| Crystal | Theory | Remark | Result |
|---|---|---|---|
| amorphous Te-Ge (39 at.% Ge, balance Te) | r2SCAN with HSE06's shift | a learned potential made the glass; this method failed a lab check: Tauc gap, between like materials | theoretical Tauc optical gap 0.351 eV |
| amorphous Te-Ge-In-Ga (17 at.% Ge, 17 at.% In and 14 at.% Ga, balance Te) | r2SCAN with HSE06's shift | a learned potential made the glass; this method failed a lab check: Tauc gap, between like materials | theoretical Tauc optical gap 0.540 eV |
| amorphous Sb55Ge10Te26Se9 | r2SCAN with HSE06's shift | a learned potential made the glass; this method failed a lab check: Tauc gap, between like materials | theoretical Tauc optical gap 0.372 eV |
| amorphous Sb9As7Se84 | r2SCAN with HSE06's shift | - | theoretical Tauc optical gap 1.554 eV; index of refraction at 1550 nm 2.729 |
| amorphous Ga21Se79 | r2SCAN with HSE06's shift | - | theoretical Tauc optical gap 1.389 eV |
| amorphous Si81La19 oxide | r2SCAN+U with HSE06's shift | a learned potential made the glass | theoretical Tauc optical gap 6.583 eV; index of refraction at 633 nm 1.606 |
| amorphous Se-S-Sb (31 at.% S and 15 at.% Sb, balance Se) | r2SCAN with HSE06's shift | - | theoretical Tauc optical gap 1.626 eV; index of refraction at 1550 nm 2.616 |
| amorphous Te-Sb-Se (22 at.% Sb and 19 at.% Se, balance Te) | r2SCAN with HSE06's shift | - | theoretical Tauc optical gap 0.746 eV |
| amorphous Te-Ge-Sn-Si (23 at.% Ge, 14 at.% Sn and 6 at.% Si, balance Te) | r2SCAN with HSE06's shift | a learned potential made the glass; this method failed a lab check: Tauc gap, between like materials | theoretical Tauc optical gap 0.327 eV |
| amorphous SiLaON (34.8 at.% Si, 5.7 at.% La, 22.6 at.% O and 36.9 at.% N) | r2SCAN+U with HSE06's shift | a learned potential made the glass | theoretical Tauc optical gap 4.427 eV; index of refraction at 633 nm 1.936 |
| amorphous Si80La20 oxynitride with 62% N | r2SCAN+U with HSE06's shift | a learned potential made the glass | theoretical Tauc optical gap 4.404 eV; index of refraction at 633 nm 1.957 |
| amorphous Te-Si-Ge (40 at.% Si and 16 at.% Ge, balance Te) | r2SCAN with HSE06's shift | a learned potential made the glass; this method failed a lab check: Tauc gap, between like materials | theoretical Tauc optical gap 0.786 eV |
| amorphous Bi69La22Ti9 oxide | r2SCAN+U with HSE06's shift | a learned potential made the glass | theoretical Tauc optical gap 3.267 eV; index of refraction at 633 nm 2.291 |
| amorphous silicon lanthanum aluminum boron oxide (La/(Si+La+Al+B) = 0.12, Al/(Si+La+Al+B) = 0.1, B/(Si+La+Al+B) = 0.05) | r2SCAN+U with HSE06's shift | a learned potential made the glass | theoretical Tauc optical gap 6.557 eV; index of refraction at 633 nm 1.550 |
| amorphous Sb34Se66 | r2SCAN with HSE06's shift | - | theoretical Tauc optical gap 1.466 eV; index of refraction at 1550 nm 3.114 |
| amorphous silicon boron lanthanum oxide (B/(Si+B+La) = 0.35, La/(Si+B+La) = 0.14) | r2SCAN+U with HSE06's shift | a learned potential made the glass | theoretical Tauc optical gap 6.789 eV; index of refraction at 633 nm 1.574 |